Computed values

- monoclinic Ba2AgTl3 in No. 8: r2SCAN meta-GGA Ag–Tl nearest-neighbor distance 2.95 Å, Tl–Tl nearest-neighbor distance 3.10 Å, Ba–Tl nearest-neighbor distance 3.51 Å, Ba–Ag nearest-neighbor distance 3.58 Å
- orthorhombic Pd2CuSn in No. 51: r2SCAN meta-GGA Pd–Cu nearest-neighbor distance 2.69 Å, Pd–Sn nearest-neighbor distance 2.73 Å
- Cu(SeO2)2(AsF6)2 in C2: r2SCAN meta-GGA Se–O nearest-neighbor distance 1.59 Å, As–F nearest-neighbor distance 1.71 Å, Cu–O nearest-neighbor distance 1.90 Å
- orthorhombic La11Pt4In9 in No. 65: r2SCAN meta-GGA La–Pt nearest-neighbor distance 2.95 Å, In–In nearest-neighbor distance 3.05 Å, Pt–In nearest-neighbor distance 3.07 Å, La–In nearest-neighbor distance 3.37 Å